1. YVO4 in I41/amd, temperature: 300, grain: 20, mass of: Y, mass: 45.0: Boltzmann equation in PET-MAD, on a structure that the potential relaxed and DFT didn't, with Y's mass set to 45 κph,avg (grain size 20 nm, T = 300 K, MLIP-BTE, mass of one species changed) 5.45 W m-1 K-1